Calculated properties

optB86b-vdW on r2SCAN geometries gives a Co substitutional on Ir (Co(Ir)) in IrSi (Pnma) (remark: not checked against measurements) a solution energy of Co relative to bulk Co and bulk Ir of 0.35 eV.
hybrid DFT (HSE06) predicts that a Nb substitutional on Ga (Nb(Ga)) in β-Ga2O3 (C2/m) (charge +1, spin 1/2, on the Ga site with 6 O at a mean 2.00 Å, about Cs symmetry, nucleus: Ga with 4 O at 1.82 to 1.90 Å, 3.38 Å from the atom with the most spin) (remark: the isotropic part lacks core polarization) has a Fermi contact term for ⁶⁹Ga of 5.80 MHz and a ⁶⁹Ga anisotropic hyperfine parameter b (A∥ = a + 2b) of 0.53 MHz.
rev-vdW-DF2 predicts that an ordered monolayer of the carboxylic acid C9H18O2 (R-COOH → RCOO* + H*, R = octyl, H* on a surface anion) on pristine (0001) surface of hexagonal La2O3 (Γ = 2.99 molecules nm⁻², 2/cell) (remark: includes a rearrangement of the surface) has a number of gauche defects in the chains of 0 per cell, an average number of bonds to the surface of 4 per molecule and a mean d(O_mol–La_surf) of 2.77 Å.
RPBE ΔSCF on r2SCAN+rVV10 geometries gives a surface W atom (bonded to H and 10 W; level with the adsorbate-free surface's top heavy atom; one of 2 alike) beside reacted HI (split into I (on W) and H (on W)) on W(110) (clean surface) (adsorbed at a surface density of 0.88 × 10¹⁴ per cm²) (remark: its lab check passed, but had no case like this; other products may be lower) a W 4f7/2 binding energy (referenced to the Fermi level, calibrated to one measured line) of 31.20 eV and a ΔBE(W 4f7/2) vs. the substrate peak of -0.19 eV.